| compound | symmetry | method | formation energy [eV per atom] |
|---|---|---|---|
| orthorhombic La3Ni3Ge2 | Cmcm, no. 63 | r2SCAN | -0.57 |
| monoclinic Tl5IF4 | C2/m, no. 12 | r²SCAN+rVV10 | -1.59 |
| Y5Zr3 | Cmmm | r2SCAN | 0.17 |
| hexagonal NdAuSn | P63/mmc, no. 194 | r2SCAN | -0.88 |